First-principles data

| Crystal | Space group | Case | Functional | Remark | Result |
|---|---|---|---|---|---|
| Mg3ZnTe4 | P-43m | temperature: 300, grain: 1000 | Boltzmann equation in r2SCAN+rVV10 | - | directionally averaged lattice thermal conductivity κ_L at 300 K from the r2SCAN phonon BTE 11.03 W/m·K; lattice thermal conductivity along the least conductive direction at 300 K (BTE, r2SCAN) 11.03 W/m·K; κ_L anisotropy (max/min) at 300 K from the r²SCAN phonon BTE 1.00; r2SCAN Boltzmann-equation mean phonon linewidth relative to frequency at 300 K 0.96 %; wave-like tunneling fraction of the lattice thermal conductivity at 300 K from the Boltzmann transport equation with r2SCAN 1.48 %; average lattice thermal conductivity at 300 K for a grain size of 1000 nm (BTE, r2SCAN) 8.51 W/m·K |
| LaGaOSe2 | Pca2_1 | temperature: 300, grain: 1 | Boltzmann equation in r2SCAN | - | directionally averaged lattice thermal conductivity κ_L at 300 K from the r2SCAN phonon BTE 3.93 W/m·K; lattice thermal conductivity along the least conductive direction at 300 K (BTE, r2SCAN) 2.07 W/m·K; κ_L anisotropy (max/min) at 300 K from the r²SCAN phonon BTE 2.53; r2SCAN Boltzmann-equation mean phonon linewidth relative to frequency at 300 K 1.57 %; wave-like tunneling fraction of the lattice thermal conductivity at 300 K from the Boltzmann transport equation with r2SCAN 4.22 %; average lattice thermal conductivity at 300 K for a grain size of 1 nm (BTE, r2SCAN) 0.544 W/m·K |
| Sr2La2O5 | Cmce | - | Boltzmann equation in r2SCAN | - | directionally averaged lattice thermal conductivity κ_L at 300 K from the r2SCAN phonon BTE 2.15 W/m·K; lattice thermal conductivity along the least conductive direction at 300 K (BTE, r2SCAN) 1.88 W/m·K; κ_L anisotropy (max/min) at 300 K from the r²SCAN phonon BTE 1.22; r2SCAN Boltzmann-equation mean phonon linewidth relative to frequency at 300 K 4.71 %; wave-like tunneling fraction of the lattice thermal conductivity at 300 K from the Boltzmann transport equation with r2SCAN 25.07 % |
| Cu4TiTe4 | P-43m | temperature: 300 | Boltzmann equation in r2SCAN+rVV10 | - | directionally averaged lattice thermal conductivity κ_L at 300 K from the r2SCAN phonon BTE 5.24 W/m·K; lattice thermal conductivity along the least conductive direction at 300 K (BTE, r2SCAN) 5.24 W/m·K; κ_L anisotropy (max/min) at 300 K from the r²SCAN phonon BTE 1.00; r2SCAN+vdW average phonon linewidth-to-frequency ratio at 300 K 1.5 %; wave-like tunneling fraction of the lattice thermal conductivity at 300 K from the Boltzmann transport equation with r2SCAN 1.81 % |
| Ca3SnF2 | Pnma | temperature: 300 | Boltzmann equation in r2SCAN | - | directionally averaged lattice thermal conductivity κ_L at 300 K from the r2SCAN phonon BTE 2.02 W/m·K; lattice thermal conductivity along the least conductive direction at 300 K (BTE, r2SCAN) 1.22 W/m·K; κ_L anisotropy (max/min) at 300 K from the r²SCAN phonon BTE 2.58; r2SCAN Boltzmann-equation mean phonon linewidth relative to frequency at 300 K 2.19 %; wave-like tunneling fraction of the lattice thermal conductivity at 300 K from the Boltzmann transport equation with r2SCAN 12.73 % |
| Cu2MgSnSe4 | I-42m | temperature: 300 | Boltzmann equation in r2SCAN | - | directionally averaged lattice thermal conductivity κ_L at 300 K from the r2SCAN phonon BTE 4.90 W/m·K; minimum over directions of the r2SCAN lattice thermal conductivity (LTC) at 300 K 4.42 W/m·K; maximum-to-minimum directional phonon thermal conductivity ratio at 300 K from the r²SCAN functional 1.16; mean relative phonon linewidth at 300 K (r2SCAN) 2.7 %; wave-like tunneling fraction of the lattice thermal conductivity at 300 K from the Boltzmann transport equation with r2SCAN 2.00 % |
| Ag2GaTe3 | Imm2 | temperature: 300 | Boltzmann equation in r2SCAN+rVV10 | without scattering by electrons; metallic, and in good metals electrons carry most of the heat; the lattice part leaves out scattering by electrons, so may be too high | directionally averaged lattice thermal conductivity κ_L at 300 K from the r2SCAN phonon BTE 1.48 W/m·K; vdW-corrected r2SCAN phonon thermal conductivity κ_ph in the direction of poorest heat conduction at 300 K 1.37 W/m·K; r2SCAN+rVV10 anisotropy ratio (max/min) of the lattice thermal conductivity at 300 K 1.16 |
| NaNb3O6 | Immm | temperature: 300 | Boltzmann equation in r2SCAN | without scattering by electrons | directionally averaged lattice thermal conductivity κ_L at 300 K from the r2SCAN phonon BTE 8.03 W/m·K; minimum over directions of the r2SCAN lattice thermal conductivity (LTC) at 300 K 7.00 W/m·K; κ_L anisotropy (max/min) at 300 K from the r²SCAN phonon BTE 1.25 |
| InSnTe3 | R-3 | temperature: 300 | Boltzmann equation in r2SCAN+rVV10 | - | directionally averaged lattice thermal conductivity κ_L at 300 K from the r2SCAN phonon BTE 1.37 W/m·K; lattice thermal conductivity along the least conductive direction at 300 K (BTE, r2SCAN) 0.72 W/m·K; κ_L anisotropy (max/min) at 300 K from the r²SCAN phonon BTE 2.34; r2SCAN Boltzmann-equation mean phonon linewidth relative to frequency at 300 K 3.81 %; wave-like tunneling fraction of the lattice thermal conductivity at 300 K from the Boltzmann transport equation with r2SCAN 6.24 % |
| Mg4Te3Se | P-43m | temperature: 300 | Boltzmann equation in r2SCAN+rVV10 | - | directionally averaged lattice thermal conductivity κ_L at 300 K from the r2SCAN phonon BTE 11.03 W/m·K; lattice thermal conductivity along the least conductive direction at 300 K (BTE, r2SCAN) 11.03 W/m·K; κ_L anisotropy (max/min) at 300 K from the r²SCAN phonon BTE 1.00; r2SCAN Boltzmann-equation mean phonon linewidth relative to frequency at 300 K 0.80 %; wave-like tunneling fraction of the lattice thermal conductivity at 300 K from the Boltzmann transport equation with r2SCAN 1.28 % |
| Cu2BeGeS4 | I-4 | temperature: 300 | Boltzmann equation in r2SCAN | - | directionally averaged lattice thermal conductivity κ_L at 300 K from the r2SCAN phonon BTE 8.25 W/m·K; lattice thermal conductivity along the least conductive direction at 300 K (BTE, r2SCAN) 8.24 W/m·K; κ_L anisotropy (max/min) at 300 K from the r²SCAN phonon BTE 1.01; r2SCAN Boltzmann-equation mean phonon linewidth relative to frequency at 300 K 1.75 %; wave-like tunneling fraction of the lattice thermal conductivity at 300 K from the Boltzmann transport equation with r2SCAN 1.34 % |
| Na4CuO3 | Cc | temperature: 300 | Boltzmann equation in r2SCAN | without scattering by spins | directionally averaged lattice thermal conductivity κ_L at 300 K from the r2SCAN phonon BTE 1.15 W/m·K; lattice thermal conductivity along the least conductive direction at 300 K (BTE, r2SCAN) 1.05 W/m·K; κ_L anisotropy (max/min) at 300 K from the r²SCAN phonon BTE 1.18 |